Computed values

gas-phase release of a singly charged fluorine cation from CH3CF2CH3⁺ to form CH3CFCH3, parent molecule: 2,2-difluoropropane / ωB97M-V//ωB97X-D3(BJ) (remark: not checked against measurements) / dissociation energy at 0 K: 11.59 eV